compound  symmetry  system  method  surface energy [J/m²]
YIn2(PO4)3  Imma  (110) surface  r2SCAN  0.81
Ta6C5 (010) surface  Cmmm  -  r2SCAN  1.97
WZrGe4 (10-10) surface  P6_422  -  r2SCAN  1.31
Al4Cu9Sr (21-31) surface  R3c  -  r2SCAN  1.46
half-Heusler SnPtHf (110) surface  -  -  r2SCAN  1.96
Ni2ScHo2 (0001) surface  R-3  nonmagnetic calculation  r2SCAN  1.23
Nb2ZrCl6 (101) surface  P-1  -  r²SCAN+rVV10  0.26
double perovskite La2LiSbO6 (10-2) surface  -  -  r2SCAN  1.05